First-principles data

C₂GaMn₄Zn (11-20) surface (P-6m2, No. 187), 7.1 Å thick layer / hybrid DFT (HSE06) / computed bandgap: 0.00 eV
HfSe₄Te (C2/m, No. 12), atomically thin sheet, thickness of 2 layers / DFT (LDA) / computed bandgap: 0.83 eV